Computed values

1. a-SiO<sub>2</sub> (4.1 OH/nm²), reaction O-H* + O-Nb(OEt)4* → (O)2Nb(OEt)3* + EtOH (later ligand exchange; following O-H* + Nb(OEt)5 → O-Nb(OEt)4* + EtOH; the grafted Nb is bonded to one O and one OH of the surface), 1.45 nm² surface cell: transition-state theory on HSE06-D3(BJ)//r²SCAN+rVV10 with a ωB97M-V cluster correction (remark: r2SCAN+rVV10 missed its lab check on barriers; one patch of a glass that a learned potential made; the products lie above the transition state) log₁₀(k/s⁻¹) for barrier crossing at 100 °C 8.0, log₁₀(k/s⁻¹) for barrier crossing at 200 °C 8.9, log₁₀(k/s⁻¹) for barrier crossing at 300 °C 9.5, log₁₀(k/s⁻¹) for barrier crossing at 400 °C 9.9